Formula & Case & Functional & Remark & Result \\
\hline
non-crystalline In-Ga oxide of metal composition In:Ga = 1:1 & O atom (bonded to 3 In and 1 Ga; to 3 In without the defect; 2.46 Å from the defect) at interstitial H (charge -1; as H on metal; nearest metals Ga at 1.5 Å, Ga at 1.7 Å, Ga at 2.9 Å, In at 3.0 Å and In at 3.3 Å) & HSE06 on r2SCAN geometries & such values missed their lab check; a learned potential made the glass; usually not the lowest form at this charge & ¹⁷O quadrupole coupling constant (C_Q) 3.32 MHz \\
non-crystalline In-Ga oxide of metal composition In:Ga = 1:5 & O atom (bonded to 1 In and 2 Ga; 3.04 Å from the defect) at an O vacancy (charge +2; the missing O was bonded to 3 Ga; nearest metals Ga at 1.8 Å, Ga at 2.0 Å, Ga at 2.3 Å, Ga at 2.5 Å and Ga at 3.2 Å) & HSE06 on r2SCAN geometries & such values missed their lab check; a learned potential made the glass; includes a lasting rearrangement of the glass & ¹⁷O quadrupole coupling constant (C_Q) 3.83 MHz \\
amorphous Ga-Zn oxide (Ga:Zn = 1:2) & O atom (bonded to 3 Zn; 3.89 Å from the defect) at interstitial H (charge -1; as H on metal; nearest metals Zn at 1.6 Å, Zn at 1.7 Å, Zn at 2.9 Å, Zn at 3.1 Å and Ga at 3.2 Å) & LAK on r2SCAN geometries & such values missed their lab check; a learned potential made the glass; usually not the lowest form at this charge & ¹⁷O quadrupole coupling constant (C_Q) 4.34 MHz \\
a-Ga$_{2}$O$_{3}$ & O atom (bonded to 3 Ga; 2.50 Å from the defect) at interstitial H (charge -1; as H on metal; nearest metals Ga at 1.7 Å, Ga at 1.8 Å, Ga at 2.6 Å, Ga at 2.9 Å and Ga at 3.2 Å) & LAK on r2SCAN geometries & such values missed their lab check; a learned potential made the glass; usually not the lowest form at this charge & ¹⁷O quadrupole coupling constant (C_Q) 5.51 MHz \\
amorphous InGaZnO4 of low density (5.24 g/cm³) & O atom (bonded to 1 In and 3 Zn; 2.86 Å from the defect) at an O vacancy holding two H (charge 0; as two H on metals; the missing O was bonded to 1 In, 1 Ga and 1 Zn; nearest metals Ga at 1.7 Å, Zn at 2.0 Å, In at 2.6 Å, Zn at 3.0 Å and In at 3.6 Å) & HSE06 on r2SCAN geometries & such values missed their lab check; a learned potential made the glass; includes a lasting rearrangement of the glass & ¹⁷O quadrupole coupling constant (C_Q) 2.97 MHz \\
non-crystalline In-Zn oxide of metal composition In:Zn = 1:2 & O atom (bonded to 1 In and 2 Zn; 2.96 Å from the defect) at an O vacancy holding one H (charge +1; as H on metal; the missing O was bonded to 2 In and 2 Zn; nearest metals Zn at 1.9 Å, In at 2.3 Å, Zn at 2.6 Å, In at 2.7 Å and Zn at 3.1 Å) & HSE06 on r2SCAN geometries & such values missed their lab check; a learned potential made the glass & ¹⁷O quadrupole coupling constant (C_Q) 3.60 MHz \\
non-crystalline In-Ga oxide of metal composition In:Ga = 2:1 & O atom (bonded to 3 In; 3.15 Å from the defect) at an O vacancy holding two H (charge +2; as one H on metal and a hydroxyl; the missing O was bonded to 1 In and 2 Ga; nearest metals Ga at 2.0 Å, Ga at 2.1 Å, In at 2.4 Å, In at 3.0 Å and Ga at 3.7 Å) & LAK on r2SCAN geometries & such values missed their lab check; a learned potential made the glass & ¹⁷O quadrupole coupling constant (C_Q) 5.14 MHz \\
non-crystalline In-Zn oxide of metal composition In:Zn = 5:1 & O atom (bonded to 4 In; 2.93 Å from the defect) at interstitial H (charge -1; as a hydroxyl; nearest metals Zn at 2.5 Å, In at 2.6 Å, In at 2.9 Å, In at 2.9 Å and In at 3.0 Å) & LAK on r2SCAN geometries & such values missed their lab check; a learned potential made the glass; it may ionize in a larger cell; metals trap two of the electrons, and in HSE06 such forms are almost never as stable as charge +1 & ¹⁷O quadrupole coupling constant (C_Q) -1.91 MHz \\
non-crystalline Ga-Zn oxide of metal composition Ga:Zn = 2:1 & O atom (bonded to 3 Ga; 2.96 Å from the defect) at an O vacancy (charge 0; the missing O was bonded to 2 Ga and 1 Zn; nearest metals Ga at 1.7 Å, Zn at 1.7 Å, Ga at 2.4 Å, Ga at 3.2 Å and Ga at 3.5 Å) & DFT-r2SCAN & such values missed their lab check; a learned potential made the glass & ¹⁷O quadrupole coupling constant (C_Q) 5.42 MHz; η (EFG) 0.24 \\
non-crystalline In-Zn oxide of metal composition In:Zn = 2:1 & O atom (bonded to 4 In; 3.61 Å from the defect) at an O vacancy holding one H (charge +1; as H on metal; the missing O was bonded to 3 In and 1 Zn; nearest metals In at 2.3 Å, In at 2.4 Å, In at 2.4 Å, Zn at 2.7 Å and In at 2.9 Å) & HSE06 on r2SCAN geometries & such values missed their lab check; a learned potential made the glass; the structure isn't a minimum in HSE06; includes a lasting rearrangement of the glass & ¹⁷O quadrupole coupling constant (C_Q) 1.97 MHz \\
amorphous In-Ga-Zn oxide (In:Ga:Zn = 1:3:2) & O atom (neighbours Ga at 1.87 Å (which has 4 O), Ga at 1.89 Å (4 O), Zn at 2.10 Å (4 O); 2.52 Å from the defect) at an O vacancy with one H 3.9 Å away (charge -1; as H on metal; the missing O was bonded to 2 Ga and 1 Zn; the metals nearest to the vacant site are Zn at 1.2 Å, Ga at 1.8 Å, Ga at 2.2 Å, Zn at 3.1 Å and Zn at 3.6 Å) & DFT-r2SCAN & such values missed their lab check; a learned potential made the glass; metals trap two of the electrons, and in HSE06 such forms are almost never as stable as charge +1; includes a lasting rearrangement of the glass & ¹⁷O quadrupole coupling constant (C_Q) 6.31 MHz; η (EFG) 0.71 \\
a-In$_{2}$O$_{3}$ & O atom (bonded to 3 In; 3.41 Å from the defect) at interstitial H (charge -1; as H on metal; nearest metals In at 1.7 Å, In at 3.1 Å, In at 3.1 Å, In at 3.2 Å and In at 3.5 Å) & DFT-r2SCAN & such values missed their lab check; a learned potential made the glass; usually not the lowest form at this charge; includes a lasting rearrangement of the glass & ¹⁷O quadrupole coupling constant (C_Q) 4.67 MHz; η (EFG) 0.18 \\
In-Ga-Zn oxide (amorphous, 1:1:2 metal atomic ratio) & O atom (bonded to 2 In and 1 Ga; to 2 In, 1 Ga and 1 Zn without the defect; 2.61 Å from the defect) at an O vacancy holding one H (charge -1; as H on metal; the missing O was bonded to 1 In, 1 Ga and 2 Zn; nearest metals In at 2.0 Å, Zn at 2.0 Å, Zn at 2.1 Å, Ga at 2.2 Å and Zn at 3.4 Å) & LAK on r2SCAN geometries & such values missed their lab check; a learned potential made the glass; metals trap two of the electrons, and in HSE06 such forms are almost never as stable as charge +1 & ¹⁷O quadrupole coupling constant (C_Q) 4.09 MHz \\
non-crystalline In-Ga oxide of metal composition In:Ga = 1:2 & O atom (bonded to 1 In and 2 Ga at 1.85 to 2.13 Å) (the highest in coupling of 3 such), defect-free quenched configuration #8 & r2SCAN with semicore states & such values missed their lab check; a learned potential made the glass & ¹⁷O quadrupole coupling constant (C_Q) 6.00 MHz \\
In-Ga-Zn oxide (amorphous, 3:1:1 metal atomic ratio) & O atom (bonded to 4 In; to 3 In without the defect; 2.61 Å from the defect) at interstitial H (charge -1; as H on metal; nearest metals Ga at 1.8 Å, In at 1.9 Å, Zn at 3.0 Å, In at 3.4 Å and In at 3.4 Å) & LAK on r2SCAN geometries & such values missed their lab check; a learned potential made the glass; usually not the lowest form at this charge; the sign means little, as η is near 1 & ¹⁷O quadrupole coupling constant (C_Q) -2.78 MHz \\
amorphous In-Ga-Zn oxide (In:Ga:Zn = 3:1:2) & O atom (bonded to 2 In and 1 Ga; 3.12 Å from the defect) at an O vacancy with one H 4.4 Å away (charge -1; as H on metal; the missing O was bonded to 3 In; the metals nearest to the vacant site are In at 1.5 Å, In at 2.2 Å, Ga at 2.5 Å, In at 2.7 Å and In at 3.5 Å) & LAK on r2SCAN geometries & such values missed their lab check; a learned potential made the glass; it may ionize in a larger cell; metals trap two of the electrons, and in HSE06 such forms are almost never as stable as charge +1; includes a lasting rearrangement of the glass & ¹⁷O quadrupole coupling constant (C_Q) 5.46 MHz \\
In-Ga-Zn oxide (amorphous, 5:1:6 metal atomic ratio) & O atom (bonded to 1 In and 3 Zn; 3.98 Å from the defect) at an O vacancy holding one H (charge -1; as H on metal; the missing O was bonded to 4 Zn; nearest metals Zn at 1.8 Å, Zn at 1.9 Å, Zn at 2.1 Å, Zn at 2.1 Å and Ga at 3.5 Å) & LAK on r2SCAN geometries & such values missed their lab check; a learned potential made the glass; it may ionize in a larger cell; metals trap two of the electrons, and in HSE06 such forms are almost never as stable as charge +1; the sign means little, as η is near 1 & ¹⁷O quadrupole coupling constant (C_Q) 2.35 MHz \\
In-Ga-Zn oxide (amorphous, 2:1:2 metal atomic ratio) & O atom (bonded to 2 In and 2 Zn; 3.34 Å from the defect) at an O vacancy (charge +2; the missing O was bonded to 1 In and 3 Zn; nearest metals Zn at 1.9 Å, Zn at 2.4 Å, Zn at 2.4 Å, In at 2.6 Å and Zn at 3.1 Å) & HSE06 on r2SCAN geometries & such values missed their lab check; a learned potential made the glass & ¹⁷O quadrupole coupling constant (C_Q) 3.08 MHz \\
In-Ga-Zn oxide (amorphous, 1:4:1 metal atomic ratio) & O atom (bonded to 2 Ga and 1 Zn; 3.47 Å from the defect) at an O vacancy holding one H (charge +1; as H on metal; the missing O was bonded to 1 In, 1 Ga and 1 Zn; nearest metals Ga at 1.9 Å, In at 2.1 Å, Zn at 2.2 Å, Ga at 3.5 Å and Zn at 3.6 Å) & DFT-r2SCAN & such values missed their lab check; a learned potential made the glass & ¹⁷O quadrupole coupling constant (C_Q) 5.05 MHz; η (EFG) 0.35 \\
amorphous In-Ga-Zn oxide (In:Ga:Zn = 2:1:3) & O atom (bonded to 4 In and 1 Zn at 2.10 to 2.53 Å), defect-free, quenched sample 7 & LAK on r2SCAN geometries & such values missed their lab check; a learned potential made the glass & ¹⁷O quadrupole coupling constant (C_Q) -0.69 MHz \\
In-Ga-Zn oxide (amorphous, 3:2:1 metal atomic ratio) & O atom (bonded to 3 In; 3.23 Å from the defect) at interstitial H (charge +1; as a hydroxyl; nearest metals Ga at 2.4 Å, Zn at 2.7 Å, In at 2.7 Å, Ga at 2.8 Å and In at 3.2 Å) & DFT-r2SCAN & such values missed their lab check; a learned potential made the glass & ¹⁷O quadrupole coupling constant (C_Q) 4.41 MHz; η (EFG) 0.16 \\
non-crystalline In-Zn oxide of metal composition In:Zn = 1:1 & O atom (bonded to 3 In and 1 Zn; 3.67 Å from the defect) at an O vacancy (charge +2; the missing O was bonded to 2 In and 2 Zn; nearest metals Zn at 2.4 Å, In at 2.5 Å, Zn at 2.7 Å, In at 2.8 Å and Zn at 2.9 Å) & LAK on r2SCAN geometries & such values missed their lab check; a learned potential made the glass & ¹⁷O quadrupole coupling constant (C_Q) -2.00 MHz \\
non-crystalline Ga-Zn oxide of metal composition Ga:Zn = 1:1 & O atom (bonded to 2 Ga and 1 Zn; 2.01 Å from the defect) at an O vacancy (charge +2; the missing O was bonded to 1 Ga and 2 Zn; nearest metals Zn at 2.5 Å, Zn at 2.5 Å, Ga at 2.8 Å, Ga at 3.1 Å and Ga at 3.4 Å) & HSE06 on r2SCAN geometries & such values missed their lab check; a learned potential made the glass; includes a lasting rearrangement of the glass & ¹⁷O quadrupole coupling constant (C_Q) 4.92 MHz \\
In-Ga-Zn oxide (amorphous, 2:1:1 metal atomic ratio) & O atom (bonded to 2 In, 1 Ga and 1 Zn; 3.01 Å from the defect) at an O vacancy with one H 3.1 Å away (charge -1; as H on metal; the missing O was bonded to 1 Ga and 2 Zn; the metals nearest to the vacant site are Zn at 1.6 Å, Ga at 1.6 Å, Zn at 2.2 Å, Zn at 2.6 Å and In at 3.3 Å) & HSE06 on r2SCAN geometries & such values missed their lab check; a learned potential made the glass; the structure isn't a minimum in HSE06; it may ionize in a larger cell; metals trap two of the electrons, and in HSE06 such forms are almost never as stable as charge +1 & ¹⁷O quadrupole coupling constant (C_Q) 2.81 MHz \\